trigonal Te(0001), 10.0 Å film
functional: PBE
separation of the film's two opposite outermost atomic planes: 7.129 Å

NaSbTe2(11-20) (P3m1), 7.8 Å film
functional: PBEsol
separation of the film's two opposite outermost atomic planes: 5.810 Å

ordered Cs0.5Rb0.5H(11-20) (R-3m), 6.6 Å film
functional: PBE
separation of the film's two opposite outermost atomic planes: 4.448 Å
minimum nearest-neighbour distance: 2.962 Å

diaspore (HAlO2) (Pnma), (010) slab, 4.3 Å film
functional: PBEsol
separation of the film's two opposite outermost atomic planes: 5.013 Å
minimum nearest-neighbour distance: 0.985 Å

WN(10-10) (P63mc), 10.0 Å film
functional: LDA
separation of the film's two opposite outermost atomic planes: 8.596 Å

LaB5P(110) (P4mm), 11.9 Å film
functional: PBE
remark: doubtful: the cells may differ in a second way, such as a distortion that only some of them made, so their differences needn't come from the stated change
separation of the film's two opposite outermost atomic planes: 11.41 Å

KGaF4 (I-4m2), (100) surface, 7.4 Å film
functional: PBEsol
separation of the film's two opposite outermost atomic planes: 6.397 Å

rock-salt LiCl (Fm-3m), (110) surface, 16.1 Å film
functional: PBEsol
separation of the film's two opposite outermost atomic planes: 14.38 Å

trigonal GeSb2Te4(10-11), 7.5 Å film
functional: PBE
remark: doubtful
separation of the film's two opposite outermost atomic planes: 8.246 Å

rocksalt RbH(110) (Fm-3m), 8.4 Å film
functional: PBEsol
separation of the film's two opposite outermost atomic planes: 6.154 Å
minimum nearest-neighbour distance: 2.812 Å

Sb2STe2(010) (C2/m), 8.3 Å film
functional: PBE
remark: doubtful: the cells may differ in a second way, such as a distortion that only some of them made, so their differences needn't come from the stated change
separation of the film's two opposite outermost atomic planes: 9.377 Å

NaCl-type YbS(001), 8.5 Å film
functional: r2SCAN
separation of the film's two opposite outermost atomic planes: 5.665 Å

Sr2PH(11-20) (P3m1), 4.4 Å film
functional: PBEsol
separation of the film's two opposite outermost atomic planes: 2.351 Å
minimum nearest-neighbour distance: 2.433 Å

SrHBr(100) (P4/nmm), 12.5 Å film
functional: r2SCAN
separation of the film's two opposite outermost atomic planes: 10.85 Å
minimum nearest-neighbour distance: 2.407 Å

ThPd2H2(11-20) (P6/mmm), 9.2 Å film
functional: r2SCAN
separation of the film's two opposite outermost atomic planes: 7.322 Å
minimum nearest-neighbour distance: 1.809 Å

cotunnite-type CaH2(010) (Pnma), 3.5 Å film
functional: r2SCAN
separation of the film's two opposite outermost atomic planes: 2.345 Å
minimum nearest-neighbour distance: 2.225 Å

Li2HCl(10-10) (R-3m), 3.8 Å film
functional: PBEsol
separation of the film's two opposite outermost atomic planes: 3.535 Å
minimum nearest-neighbour distance: 1.876 Å

Mg2OsH6(111) (Fm-3m), 15.3 Å film
functional: PBEsol
separation of the film's two opposite outermost atomic planes: 13.63 Å
minimum nearest-neighbour distance: 1.695 Å

Li3Ga2 (R-3m), (0001) surface, 18.4 Å film
functional: PBEsol
separation of the film's two opposite outermost atomic planes: 17.10 Å
minimum nearest-neighbour distance: 2.560 Å